Computed values

[DFT-PBE] fcc hafnium: near-Fermi-level density of states (DOS, window half-width ≈ 0.4 eV) = 1.396 states/eV per atom
[DFT-PBEsol] FeS4Ta [P-6m2, no. 187]: near-Fermi-level density of states (DOS, window half-width ≈ 0.4 eV) = 0.575 states/eV per atom, spin polarization ratio near the Fermi energy = -11.68 %, highest spin magnetic moment among all atomic sites = 1.794 μ_B
[DFT-PBE] Au2CuMn3Sn2 [Amm2, no. 38]: near-Fermi-level density of states (DOS, window half-width ≈ 0.4 eV) = 0.709 states/eV per atom, spin polarization ratio near the Fermi energy = -29.71 %, highest spin magnetic moment among all atomic sites = 3.218 μ_B
[GFN1-xTB (tight binding)] CSi4 [I-4m2, no. 119], Sb at the Si position (site 5 of 5), Sb doping level: 12.5%: near-Fermi-level density of states (DOS, window half-width ≈ 0.4 eV) = 0.215 states/eV per atom
[DFT-PBE] Co3RuSi8 [Pm-3m, no. 221]: near-Fermi-level density of states (DOS, window half-width ≈ 0.4 eV) = 0.403 states/eV per atom
[DFT-PBE] Ti2CuAl [Cmmm]: near-Fermi-level density of states (DOS, window half-width ≈ 0.4 eV) = 0.960 states/eV per atom
[DFT-PBE] WMoCuAl5 [P4/mmm], Pd substituting for Cu, 1 in 4: near-Fermi-level density of states (DOS, window half-width ≈ 0.4 eV) = 0.268 states/eV per atom
[DFT-PBEsol] Ta4NbC5 [C2/m]: near-Fermi-level density of states (DOS, window half-width ≈ 0.4 eV) = 0.321 states/eV per atom
[MS2] GaInSe2 [P4/mmm, no. 123], I at the Se position (next to 2 Ga and 4 In), 1 of 16 replaced: near-Fermi-level density of states (DOS, window half-width ≈ 0.4 eV) = 0.404 states/eV per atom
[PBEsol+D3] vulcanite CuTe [Pmmn], Bi substituting for Te, 25% Bi: near-Fermi-level density of states (DOS, window half-width ≈ 0.4 eV) = 0.357 states/eV per atom
[DFT-r2SCAN] face-centered cubic palladium, neutral Pd vacancy, 27 atoms per supercell (remark: doubtful): near-Fermi-level density of states (DOS, window half-width ≈ 0.4 eV) = 1.517 states/eV per atom
[PW91] AuPd [R-3m, no. 166], Pt at the Au position, -0.5% (0001) biaxial strain ({111} of the parent cubic lattice), 1 out of 16 replaced (remark: doubtful): near-Fermi-level density of states (DOS, window half-width ≈ 0.4 eV) = 0.692 states/eV per atom
[PBE+D3(BJ)] Cd6SbSn [P4/mmm, no. 123]: near-Fermi-level density of states (DOS, window half-width ≈ 0.4 eV) = 0.398 states/eV per atom
[rev-vdW-DF2] MoNb2Se8W [Pmm2, no. 25], Br at the Se position (site 2 of 4), 1 of 16 replaced: near-Fermi-level density of states (DOS, window half-width ≈ 0.4 eV) = 0.332 states/eV per atom
[AM05] CoGeNi3Si3 [Imm2, no. 44]: near-Fermi-level density of states (DOS, window half-width ≈ 0.4 eV) = 0.266 states/eV per atom
[DFT-r2SCAN] Hf2CN [P-1], Ti substituting for Hf (next to 2 C and 4 N), 1 in 16: near-Fermi-level density of states (DOS, window half-width ≈ 0.4 eV) = 0.230 states/eV per atom